Calculations on orthorhombic V2W2CN3 (Pmm2) ((001) plane strained biaxially by +2%, remaining dimensions unchanged) with DFT-r2SCAN yield a density of states within about 0.2 eV of the Fermi energy of 0.294 states/eV per atom. Calculations on monoclinic CoPd3GeSi3 (Pm) with revPBE yield a density of states within about 0.2 eV of the Fermi energy of 0.298 states/eV per atom.